Simulation summary

CaTi2Pd9 (P4/mmm) | r²SCAN | worst-axis ρ0λ: 24.4 ×10⁻¹⁶ Ω m²
VMo3Ga2C2 (P3m1) | r²SCAN | number of electrons in occupied 3d states per V atom: 3.9 | centre of gravity of the occupied V 3d states with respect to the Fermi energy: -2.71 eV | number of electrons in occupied 4d states per Mo atom: 5.2 | centre of gravity of the occupied Mo 4d states with respect to the Fermi energy: -3.56 eV | number of electrons in occupied 4s states per Ga atom: 1.1 | centre of gravity of the occupied Ga 4s states with respect to the Fermi energy: -6.89 eV
NaPb2NpO6 (P2_1/c) | r²SCAN | average electron effective mass: 37.00 m₀
Sr2FeO4 (I4/mmm) | r²SCAN+U | worst-axis ρ0λ: 434 ×10⁻¹⁶ Ω m² | degree of transport spin polarisation: 100 %